Computed values

Ti4Ta2PtAu3C4 (R-3m) by DFT-r2SCAN => density 12.14 g/cm³, energy above competing phases 42 meV/atom, cohesive energy 6.54 eV/atom, states at Fermi level 0.42 per eV per atom
Y2AuAl (Fm-3m) by DFT-r2SCAN => density 7.03 g/cm³, cohesive energy 4.44 eV/atom, states at Fermi level 0.528 per eV per atom
MgGa2Se4 (Pnnm) by r2SCAN+rVV10 => density 4.54 g/cm³, energy above competing phases 52 meV/atom, cohesive energy 3.53 eV/atom
Cu6Mg3Zn4Al4Se16 (P1) by DFT-r2SCAN => density 4.71 g/cm³, energy above competing phases 34 meV/atom, cohesive energy 3.52 eV/atom
CaZn(CO3)2 (P-4n2) by DFT-r2SCAN => density 3.12 g/cm³, energy above competing phases 22 meV/atom, cohesive energy 5.56 eV/atom; vs experiment: CaZn(CO3)2 (minrecordite, R-3): density 3.44 g/cm³
Pd2SbTe6 (R-3) by r2SCAN+rVV10 => density 7.69 g/cm³, energy above competing phases 27 meV/atom, cohesive energy 3.21 eV/atom, states at Fermi level 0.51 per eV per atom
Tl12Si5O16 (I23) by DFT-r2SCAN => density 6.99 g/cm³, energy above competing phases 130 meV/atom, cohesive energy 4.55 eV/atom
scandium monoarsenide (P63/mmc) by DFT-r2SCAN => density 4.80 g/cm³, energy above competing phases 26 meV/atom, cohesive energy 5.02 eV/atom, states at Fermi level 0.13 per eV per atom; vs experiment: ScAs (Fm-3m): cohesive energy 227 kcal/mol (six-coordinate structure)
Ti2Cr2C3 (C2/m) by DFT-r2SCAN => density 5.32 g/cm³, energy above competing phases 27 meV/atom, cohesive energy 6.13 eV/atom, states at Fermi level 0.44 per eV per atom
SnTa2O6 (P-1) by DFT-r2SCAN => density 6.98 g/cm³, cohesive energy 6.67 eV/atom
CrVTeO6 (P42nm) by r2SCAN+U => density 5.70 g/cm³, energy above competing phases 9 meV/atom
Cu4Sn3Sb (P-6m2) by r2SCAN+rVV10 => density 8.21 g/cm³, energy above competing phases 5 meV/atom, cohesive energy 3.72 eV/atom, states at Fermi level 0.36 per eV per atom
YScZrPbB3N (P-6m2) by DFT-r2SCAN => density 7.03 g/cm³, energy above competing phases 145 meV/atom, cohesive energy 6.05 eV/atom, states at Fermi level 0.21 per eV per atom
Hf3MnHg2 (P4/nmm) by DFT-r2SCAN => density 13.62 g/cm³, energy above competing phases 47 meV/atom, cohesive energy 3.98 eV/atom, states at Fermi level 0.64 per eV per atom
Mg3CH3Br5 (P31m) by r2SCAN+rVV10 => density 3.53 g/cm³, energy above competing phases 56 meV/atom, cohesive energy 3.40 eV/atom
AgMg3GaTe5 (P21) by r2SCAN+rVV10 => density 4.59 g/cm³, energy above competing phases 20 meV/atom, cohesive energy 3.14 eV/atom
Al(NH2)F2 (Cc) by vdW-DF3-opt2 => density 2.75 g/cm³
Hg2(S2)(SO4) (P21/m) by r2SCAN+rVV10 => density 6.49 g/cm³, energy above competing phases -17 meV/atom, cohesive energy 3.32 eV/atom
AgCuSb2S4 (C2/c) by r2SCAN+D4 => density 5.00 g/cm³, energy above competing phases 31 meV/atom
TaMoTeF15 (P-3) by r2SCAN+rVV10 => density 4.40 g/cm³, energy above competing phases 17 meV/atom, cohesive energy 4.50 eV/atom
TaPd24Cu2Zn10Al11 (P-3m1) by DFT-r2SCAN => density 9.35 g/cm³, states at Fermi level 0.33 per eV per atom
Ti2VSi2 (P4/mbm) by DFT-r2SCAN => density 4.66 g/cm³, energy above competing phases 56 meV/atom, cohesive energy 5.42 eV/atom, states at Fermi level 0.40 per eV per atom
chalcopyrite lithium indium ditelluride by r2SCAN+rVV10 => density 4.79 g/cm³, energy above competing phases -31 meV/atom, cohesive energy 3.07 eV/atom; vs experiment: density 4.87 g/cm³ (tetragonal)
Cu2CdSiSe2S2 (C2) by DFT-r2SCAN => density 4.93 g/cm³, energy above competing phases 12 meV/atom, cohesive energy 3.61 eV/atom